1. Mg3Sn2S2Te3 (space group R3m): PET-OMat-S (machine-learned potential) incompressibility 47 GPa
2. Zr6CuSn (space group Pm-3): PET-OMAD-S (machine-learned potential) incompressibility 101 GPa
3. MnB2GeO6 (space group R-3), spins ferromagnetic: PBEsol incompressibility 163 GPa
4. ordered In0.4Al0.6As0.8Sb0.2 (space group Imm2): PBEsol incompressibility 61 GPa
5. InTaNi2 (space group P4/mmm), with the lattice vectors of AlTaNi2: PBEsol incompressibility 299 GPa
6. LaFe2C2 (space group I4/mmm): PET-OMat-S (machine-learned potential) incompressibility 143 GPa
7. Ga4B3P7 (space group Imm2): PET-MAD-S 1.6 (machine-learned potential) incompressibility 109 GPa
8. BaZnBiH (space group P3m1): PET-OMat-S (machine-learned potential) incompressibility 35 GPa
9. RuCo4Al5 (space group P4/mmm): PET-OMat-S (machine-learned potential) incompressibility 178 GPa
10. Cr2SbTe6 (space group P-31m): SevenNet-l3i5 (machine-learned potential) (remark: doubtful: it relaxed to a cell whose proportions differ from the given one's by over 8%) incompressibility 16 GPa
11. BaSr3Pd (space group I4mm): PET-MAD-S 1.6 (machine-learned potential) incompressibility 14 GPa
12. PtCoNiSi6 (space group Imm2): MACE-MPA-0 (machine-learned potential) incompressibility 154 GPa